With r2SCAN+rVV10, we obtain for a surface Ti atom (bonded to 5 N, and to Cl of the adsorbate; level with the adsorbate-free surface's top heavy atom; one of 3 alike) beside intact adsorbed InCl3 on pristine TiN (100) facet (0.86 nm⁻² coverage) (remark: partly dissociated, with a bond stretched by over 18%) a shortest bond length Ti-N of 2.11 Å, a longest bond length Ti-N of 2.13 Å and a bond length Ti-Cl (to the adsorbate) of 2.45 Å.